Simulation summary

Task: estimate the r²SCAN result for BaTa5O8 [P4/m].
Answer: interband ε2 (0.5 eV) 5.7, interband ε2 (0.75 eV) 2.8, interband ε2 (1 eV) 2.8, interband ε2 (1.25 eV) 3.1, interband ε2 (1.5 eV) 3.3 and interband ε2 (2 eV) 7.6

Q: What does r²SCAN give for PtGe [C2/m, monoclinic]?
A: The interband ε2 (0.5 eV) is 26, the interband ε2 (0.75 eV) is 26, the interband ε2 (1 eV) is 26, the interband ε2 (1.25 eV) is 27, the interband ε2 (1.5 eV) is 22 and the interband ε2 (2 eV) is 18.

Task: estimate the r²SCAN result for Zn₂Cu₄Sc₃ [C2/m, monoclinic].
Answer: interband ε2 (3 eV) 8.5 and interband ε2 (5 eV) 8.3

Task: estimate the r²SCAN result for AuPd₂Ba [R3̄m, rhombohedral].
Answer: interband ε2 (3 eV) 12 and interband ε2 (5 eV) 6.3

Task: estimate the r²SCAN result for Zn₂Rh₃Ta [Cmmm, orthorhombic].
Answer: interband ε2 (0.5 eV) 44, interband ε2 (0.75 eV) 35, interband ε2 (1 eV) 30, interband ε2 (1.25 eV) 23, interband ε2 (1.5 eV) 20 and interband ε2 (2 eV) 19

Q: What does r²SCAN give for GaAg₃La₄ [P4/mmm, tetragonal]?
A: The interband ε2 (0.5 eV) is 68, the interband ε2 (0.75 eV) is 41, the interband ε2 (1 eV) is 35, the interband ε2 (1.25 eV) is 28, the interband ε2 (1.5 eV) is 21 and the interband ε2 (2 eV) is 14.

Task: estimate the r²SCAN result for ZnMg₂La₈ [C2/m, monoclinic].
Answer: interband ε2 (3 eV) 8.2 and interband ε2 (5 eV) 3.5

Task: estimate the r²SCAN result for Ir₃B₂ [Fdd2, orthorhombic].
Answer: interband ε2 (0.5 eV) 65, interband ε2 (0.75 eV) 41, interband ε2 (1 eV) 36, interband ε2 (1.25 eV) 29, interband ε2 (1.5 eV) 28 and interband ε2 (2 eV) 20